First-principles data

Formula	Symmetry	Case	Functional	Phonon frequency below which 50% of the heat is carried [1/cm]	Phonon frequency below which 90% of the heat is carried [1/cm]
SrY2Se4	Cmcm	at 300 K	r2SCAN+rVV10	55	163
rhombohedral O12Sb5Y	R-3m, #166	T/K = 300	r²SCAN	76	620
orthorhombic BiClMnS2	Pnma, #62	T/K = 300	r²SCAN	32	115
Ca2ZnMoO6	P21/c	at 300 K	r²SCAN	78	212
monoclinic ordered Ba0.25Sr0.25Ca0.5Se	P2/m, #10	T/K = 600	r2SCAN+rVV10	50	110
rhombohedral AlO3Sb	R-3, #148	T/K = 300	r2SCAN+rVV10	52	190
triclinic FFeO4Se	P-1, #2	T/K = 600	r2SCAN+U	59	278
monoclinic calcium copper selenite (CaCu(SeO3)2)	C2/c, #15	T/K = 300	r²SCAN	59	173
Zr2NiRuBi2	I-42d	at 300 K	r²SCAN	56	101
SmCrTeO6	P-31c	at 600 K	r2SCAN+U	73	317
cubic hafnium dodecaboride (HfB12)	Fm-3m, #225	T/K = 600	r²SCAN	438	695
orthorhombic AlCrO8Pt2	Immm, #71	T/K = 300	r²SCAN	101	220
trigonal Se	P3121	at 600 K	r2SCAN+rVV10	39	118
trigonal CrCu2O4Sc	P-3m1, #164	T/K = 600	r2SCAN+U	98	272
rhombohedral BiS6Y3	R-3, #148	T/K = 300	r2SCAN+rVV10	32	110
monoclinic Er3PrS6	P21/m, #11	T/K = 600	r²SCAN	44	104
tetragonal BeSe2Zn	I-42d, #122	T/K = 600	r²SCAN	50	145
trigonal CaF6Zn2	P-31m, #162	T/K = 300	r²SCAN	63	192
orthorhombic Au2BaS4Si	I222, #23	T/K = 600	r2SCAN+rVV10	31	74
alpha-AuTi	-	T/K = 600	r²SCAN	55	201
rhombohedral Lu6O12Ru	R-3, #148	T/K = 300	r²SCAN	44	153
Sr4Cu2O7	P21/c	at 300 K	r²SCAN	62	146
orthorhombic F11Hf2La	Ibam, #72	T/K = 300	r²SCAN	56	247
orthorhombic IrO8Ru3	Immm, #71	T/K = 300	r²SCAN	91	211